Calculated properties

Q: What does HSE06 give for interstitial Cu in alpha-quartz SiO2 (P3221) (charge 0, spin 1/2, about C2 symmetry, nucleus: O with 2 Si at 1.61 to 1.62 Å, 3.35 Å from the atom with the most spin, mean of 2 alike) (remark: this charge is never the stable one)?
A: The principal ¹⁷O hyperfine value (smallest in size) is -6.06 MHz, the principal ¹⁷O hyperfine value (middle in size) is -6.14 MHz, the principal ¹⁷O hyperfine value (largest in size) is -8.33 MHz and the core-polarization part of the isotropic ¹⁷O hyperfine coupling is 0.28 MHz.

Task: estimate the HSE06 result for Fe on Zr's site in monoclinic ZrO2 (P21/c) (charge +1, spin 5/2, about C1 symmetry, nucleus: O with 1 Fe at 1.87 Å and 2 Zr at 2.11 Å, 1.87 Å from the atom with the most spin).
Answer: principal ¹⁷O hyperfine value (smallest in size) -3.42 MHz, principal ¹⁷O hyperfine value (middle in size) 4.30 MHz, principal ¹⁷O hyperfine value (largest in size) -9.73 MHz and core-polarization part of the isotropic ¹⁷O hyperfine coupling -0.43 MHz